Simulation summary

| formula | space group | theory | result |
|---|---|---|---|
| Cu2RuO3 | C2/m | DFT-r2SCAN | density ρ 6.87 g/cm^3; E_compound − E_competing phases 84 meV atom⁻¹; cohesive energy of the solid 4.54 eV per atom; density of states at the Fermi level 0.18 per eV per atom |
| O₆Sn₂Zr | P2₁/c | r²SCAN+rVV10 | density ρ 6.45 g/cm^3; E_compound − E_competing phases 24 meV atom⁻¹; cohesive energy of the solid 5.88 eV per atom |
| GeMg₂Sr | P4/nmm | DFT-r2SCAN | density ρ 3.02 g/cm^3; E_compound − E_competing phases 203 meV atom⁻¹; cohesive energy of the solid 2.55 eV per atom; density of states at the Fermi level 0.30 per eV per atom |
| O₄Ru₃ | Fd3̄m | DFT-r2SCAN | density ρ 7.58 g/cm^3; E_compound − E_competing phases 434 meV atom⁻¹; cohesive energy of the solid 4.91 eV per atom; density of states at the Fermi level 0.70 per eV per atom |